Calculated properties

formula  space group  theory  V/N [Å^3/atom]
MnZnO$_3$  R32, #155  PET-OMat-S (machine-learned potential)  10